Computed values

With DFT-PBEsol, we obtain for SnSi5 (space group I-4m2) a second-order elastic constant C33 of 133.3 GPa, a second-order elastic constant C44 of 60.46 GPa, a Poisson's ratio (Voigt–Reuss–Hill average) of 0.242, an empirical Vickers hardness estimate of 7.699 GPa, a longitudinal wave speed cL in a polycrystal of 6.803 km/s and a transverse sound velocity vt of the polycrystalline aggregate of 3.970 km/s.